Computed values

Formula & Space group & Case & Theory & Computed band gap [eV] & expt. \\
\hline
GaAl$_3$As$_3$Sb & #8 & (010) surface plane, 8.1 Å slab & DFT-LDA & 0.87 & - \\
Al2GaP2As & Imm2 & (010) surface, 5.9 Å film & GGA-PBE & 0.37 & - \\
Bi$_2$Sb$_4$Se$_9$ & - & ultrathin sheet & HSE06+D3(BJ) & 1.07 & - \\
hexagonal cadmium(II) selenide & - & - & HSE06@PBE & 1.47 & band gap = 1.8 eV (0 K) \\
SnGeSb$_2$ & #122 & (110) surface plane, 5.7 Å slab & DFT-LDA & 0.00 & - \\
CoCuSn$_2$ & #164 & (10$\bar{1}$0) surface plane, 13.8 Å slab & RPBE & 0.00 & - \\
Cs$_2$SnPbBr$_6$ & #123 & - & DFT-LDA & 0.85 & - \\
In$_2$Al$_5$AsSb$_3$P$_3$ & #8 & - & DFT-LDA & 0.53 & - \\
B2 BeCo & - & (110) surface plane, 5.5 Å slab & GGA-PBE & 0.00 & - \\
TaNb5N6 & P-6 & - & RPBE & 0.00 & - \\
CaSb2 & - & (010) film, about 9 Å thick, with La for the outermost Ca & GGA-PBEsol & 0.00 & - \\
Cs$_7$KF$_8$ & #225 & - & B3LYP & 7.51 & - \\
Mg$_3$Al$_2$S$_6$ & #58 & - & PBE0 & 5.29 & - \\
ZnInGaTe4 & I-4 & - & rSCAN & 1.40 & - \\
ZrSn2GeSi2N8 & Pm & - & HSE06@PBE & 2.49 & - \\
metallic lithium & #229 & (110) surface plane, 4.9 Å slab & GGA-PBE & 0.00 & bulk Li (bcc, Im-3m): band gap = 0 eV (a metal, no gap) \\